{"compound": "Hf5Ge3", "space_group": "P63/mcm", "method": "r2SCAN", "NN Hf–Ge separation [Å]": 2.72, "nearest-neighbour spacing d(Hf–Hf) [Å]": 2.77}